Simulation summary

According to RPBE at r2SCAN's lattice, a pair made of a C atom occupying a N lattice site and a Ge atom occupying an Al lattice site (C(N)–Ge(Al)) in aluminum nitride (AlN) (charge +1, Cs symmetry) has a C–Ge bond length at the defect of 1.887 Å.
According to PBEsol at r2SCAN's lattice, a pair made of a C atom occupying an O lattice site and a Ge atom occupying a Ga lattice site (C(O)–Ge(Ga)) in monoclinic gallium oxide (charge -1, at a 4-fold site of O and a 4-fold site of Ga, Cs symmetry) has a C–Ge bond length at the defect of 1.821 Å.